Simulation summary

compound; symmetry; theory; onset of direct absorption at 1 per μm [eV]; computed onset above band gap [eV]; onset of direct absorption at 10 per μm [eV]; direct absorption at 589 nm [per μm]; efficiency of an ideal solar cell 0.5 μm thick by direct absorption [%]
Al2Ge2O7; P21/c, No. 14; r2SCAN shifted to the HSE06 gap; 5.73; 0.27; 6.81; 0.00; 0.0
RbAsF6; R-3; r2SCAN shifted to the HSE06 gap; 8.76; 0.51; 9.09; 0.00; 0.0
Na2YInBr6; R3; r2SCAN+rVV10 shifted to the HSE06 gap; 4.16; 0.09; 4.17; 0.00; 0.0
Bi2WO4(TeO3)2; C2/c; r2SCAN+rVV10 shifted to the HSE06 gap; 4.03; 0.11; 4.28; 0.00; 0.0
PN4H8Cl; Pbcn, No. 60; r2SCAN+rVV10 shifted to the HSE06 gap; 7.05; 0.54; 7.81; 0.00; 0.0
C15H16ClNO2S; P-1, No. 2; r2SCAN+rVV10 shifted to the HSE06 gap; 4.46; 0.01; 4.61; 0.00; 0.0
C12H14Cl2; P21/c, No. 14; r2SCAN+rVV10 shifted to the HSE06 gap; 3.06; 0.14; 3.14; 0.00; 3.7
C10H12BrNO2; P21, No. 4; r2SCAN+rVV10 shifted to the HSE06 gap; 4.68; 0.00; 4.69; 0.00; 0.0